Calculated properties

reaction Mo(N(CH3)2)4* → Mo(CH3NCH2)(N(CH3)2)3* + H* on Si-terminated tetragonal MoSi2(112) precovered with 4.8 CH3 per nm², 1.65 nm² cell
functional: harmonic transition-state theory on rev-vdW-DF2
remark: this method missed its lab check on clean surfaces' barriers; the barrier may be too high, as the path starts above the reactants' lowest state; may be too fast, as any rise to the separated fragments isn't counted
log10 of the forward rate constant in s⁻¹ at 200 °C: -8.5
log10 of the forward rate constant in s⁻¹ at 300 °C: -5.1
log10 of the forward rate constant in s⁻¹ at 400 °C: -2.7
log10 of the reactive sticking coefficient at 300 °C, neglecting site blocking by the layer: -17.8

reaction Ti(CH3CH(CH3)O)2N* → Ti(CH3CH(CH3)O)N* + CH3CH(CH3)O* on N/Ti-terminated TiN(100)
functional: optB88-vdW//rev-vdW-DF2
remark: this method puts whole depositions too far uphill
energy change of the surface reaction, each species adsorbed on its own: 1.44 eV

ordered In0.25Al0.75P (space group P-43m), interstitial Mg, an ordered alloy
functional: r²SCAN
Bader charge on Mg for defect charge state q = +2: 1.65 e

Si_Ga substitutional defect near the SiO2/GaN interface, polar-face model, 3.3 Å into the GaN from interface 1, the Ga face, (0001), of GaN against SiO2
functional: HSE
remark: one site in one model; one charge is only metastable; this method missed its lab check
0/-1 trap level above the GaN valence band edge: 3.60 eV

heavily cadmium-doped germanium (Fd-3m, 3.12% of sites substituted, 1.4×10²¹ cm⁻³), periodic array of neutral dopants, at the undoped r2SCAN lattice, no spin-orbit coupling, conduction band edge taken at L
functional: LAK on r2SCAN geometries
remark: not checked against measurements
doping-induced valence band edge shift (aligned at the host cores): 0.467 eV
band-unfolding weight of the VBM state: 77 %
Cd character of the VBM: 8.5 %
ΔE_CBM (doped minus undoped, host cores aligned): 0.135 eV
Bloch character retained by the conduction band edge: 84 %
proportion of the CBM wavefunction residing on Cd: 0.8 %

W (space group Pm-3n), Rh migration by the interstitial mechanism
functional: PBEsol on r2SCAN geometries
remark: the same calculation in r2SCAN missed its lab check
maximum saddle-point energy along the path, referenced to the guest atom on a substitutional site: 7.17 eV

a Si dangling bond (backed by two Si and one O) near the interface of Al2O3 on Si(001), 0.6 Å into the Si from interface 2, the lower (001) face of Si against Al2O3, total charge 0, reaction: Si-H → H in one of that atom's back bonds
functional: HSE
remark: one path at one site in one model; this method missed its lab check
energy barrier from the initial state to the transition state: 2.09 eV
energy of the transition state relative to the final state: 0.06 eV
ΔE = E_final − E_initial: 2.03 eV

α-quartz SiO2, substitutional Zr on the Si site neighboring substitutional S on the O site, in its lowest form at each charge
functional: HSE
remark: not checked against measurements
hydrostatic strain-induced shift in formation energy for charge state q = 0 at ΔV/V = -1.5%: 136 meV
hydrostatic strain-induced shift in formation energy for charge state q = 0 at ΔV/V = +1.5%: -133 meV
change in defect formation energy at -2% biaxial strain in the (001) plane for charge state 0: 348 meV
change in defect formation energy at +2% biaxial strain in the (001) plane for charge state 0: -333 meV
change in defect formation energy at -1% strain under uniaxial stress along [100] for charge state 0, most favorable orientation: 12 meV
change in defect formation energy at +1% strain under uniaxial stress along [100] for charge state 0, most favorable orientation: -121 meV